Computed values

Q: What does DFT-PBEsol give for a sheet of NbMoS3Se (-0.5% biaxial strain in its plane) (remark: doubtful)?
A: The workfunction is 5.94 eV.

Task: estimate the DFT (r2SCAN) result for an ultrathin sheet of S2V.
Answer: workfunction 5.52 eV

Q: What does RPBE give for an ultrathin sheet of ClPPbV (remark: doubtful)?
A: The workfunction is 3.66 eV.

Q: What does DFT-PBE give for a sheet of HfTiSe4 (+2% uniaxial strain along a shortest lattice vector)?
A: The workfunction is 5.31 eV.

Task: estimate the DFT-PBE result for an ultrathin sheet of Nb2SSe2Te (remark: doubtful).
Answer: workfunction 5.21 eV

Q: What does DFT-PBEsol give for a sheet of WMoO6 (-1.5% biaxial strain in its plane) (remark: doubtful)?
A: The workfunction is 7.92 eV.

Task: estimate the DFT-PBEsol result for an ultrathin sheet of Cl3Ti.
Answer: workfunction 5.12 eV

Q: What does HSE03 give for an ultrathin sheet of SSeTi (remark: doubtful: this k-mesh is coarse for a metal)?
A: The workfunction is 5.24 eV.

Q: What does r²SCAN+D3(BJ) give for a sheet of Sn4Se3STe4 (remark: doubtful)?
A: The workfunction is 5.63 eV.

Task: estimate the DFT (r2SCAN) result for a sheet of InSbTe3.
Answer: workfunction 5.28 eV

Q: What does DFT-PBEsol give for an ultrathin sheet of MoReS2Se2 (ε_biax = +0.8% in plane)?
A: The workfunction is 4.37 eV.

Task: estimate the rSCAN result for an ultrathin sheet of SSe3SnZr (uniaxial strain of +3.6% parallel to the shortest primitive vector) (remark: doubtful).
Answer: workfunction 6.35 eV

Q: What does DFT-PBE give for an ultrathin sheet of Si?
A: The workfunction is 4.60 eV.

Q: What does DFT-PBE give for an ultrathin sheet of MoSe2Te2Zr (remark: doubtful)?
A: The workfunction is 4.58 eV.

Q: What does rVV10 give for an ultrathin sheet of STe7W4?
A: The workfunction is 4.47 eV.

Q: What does BLYP give for an ultrathin sheet of MoTe2 (ε_biax = +1.5% in plane)?
A: The workfunction is 4.55 eV.

Task: estimate the DFT-PBEsol result for an ultrathin sheet of HfS2Se2Sn.
Answer: workfunction 5.88 eV

Q: What does optB86b-vdW give for an ultrathin sheet of Br2CrNiS2?
A: The workfunction is 5.75 eV.

Task: estimate the hybrid DFT (HSE06) result for an ultrathin sheet of FeI2 (remark: doubtful: this k-mesh is coarse for a metal).
Answer: workfunction 5.21 eV

Task: estimate the DFT-PBEsol result for an ultrathin sheet of InSbSe2Te (in the BiSbSe2Te lattice).
Answer: workfunction 5.68 eV

Q: What does DFT (LDA) give for an ultrathin sheet of AsBrCd2?
A: The workfunction is 4.52 eV.

Q: What does DFT-PBE give for an ultrathin sheet of HfSe2Te2Ti?
A: The workfunction is 4.94 eV.

Q: What does DFT-PBEsol give for an ultrathin sheet of MoTe4V?
A: The workfunction is 4.94 eV.

Q: What does DFT-PBE give for an ultrathin sheet of NbS2?
A: The workfunction is 5.36 eV.